{"formula": "clean tungsten (110) surface", "case": "ordered monolayer of the carboxylic acid C9H18O2 (R-COOH → RCOO* + ½ H2, R = octyl), Γ = 3.54 molecules nm⁻², 1/cell", "xc": "BEEF-vdW on rev-vdW-DF2 geometries", "remark": "not checked against measurements", "work function Φ of the uncoated substrate [eV]": 5.06}
{"formula": "amorphous In-Ga oxide (In:Ga = 1:1)", "case": "O vacancy (charge +1; the missing O was bonded to 1 In and 2 Ga; nearest metals Ga at 1.7 Å, In at 1.9 Å, Ga at 2.6 Å, Ga at 3.3 Å and In at 3.4 Å)", "xc": "r²SCAN", "remark": "not checked against measurements; a learned potential made the glass; this form is never the stable one in HSE06", "standard deviation σ of the entire In, Ga and H hyperfine pattern in ESR [mT]": 210.2, "residual In, Ga and H hyperfine-induced ESR width without the dominant nucleus (SD of the full spectrum about its centre) [mT]": 33.3, "spin participation ratio (as a fraction of a cell of about 180 atoms)": 0.045}